Co5Ga3 (space group Cmmm), double counting: fixed, kelvin: 600 by PBEsol+DMFT at 600 K with a fixed double counting -> magnetic-ion contribution to the states at the poorer edge of the DMFT gap (0 if there is no gap or a wide band sets it) 0.0 %
Th2AsTeCl3 (space group Cmcm) by r²SCAN+rVV10 -> atomic volume 25.7 Å³ per atom
barium titanate (space group Cmc21), compare: structure by DFT (PBE) -> band-gap energy calculated with the Perdew–Burke–Ernzerhof functional 2.36 eV; vs experiment: BaTiO3 (perovskite, P4mm): band gap = 3.3 eV (approximate)
SrNi2O4Br (space group P21/m) by r²SCAN+rVV10 (remark: the magnetic order is undecided) -> magnetization M 0.12 Bohr magnetons per atom